First-principles data

Crystal; Space group; Case; Method; Result
Li3PS4; I-42m; (100) facet, 11.1 Å thick film; PBE0@PBE; computed Eg 4.18 eV
W-Mo compound WMo6; R-3; (11-20) facet, 11.7 Å thick film; DFT (PBEsol); work function 4.31 eV